Q: What does DFT-PBEsol give for a (101)-oriented surface of V2MoAu (space group #129) (thickness t = 9.0 Å)?
A: The γ_surf is 2.71 J m⁻².

Task: estimate the DFT-r2SCAN result for a substitutional carbon impurity at the nitrogen site (next to 2 Hf and 4 Ti) in ordered Hf0.75Ti0.25N (space group #123) (substitution level 1/16).
Answer: lattice constant a 3.164 Å, unit-cell edge length c 8.963 Å, average distance from the impurity site to the 6 nearest atoms 2.152 Å and relative change in volume per atom 0.472 %